Formula	Symmetry	Functional	Remark	Energy of mixing from CrMoN2 and TiMoN2 in the P-3m1 structure [meV/atom]
TiCr2Mo3N6	P-31m	DFT (PBE)	doubtful	-21.06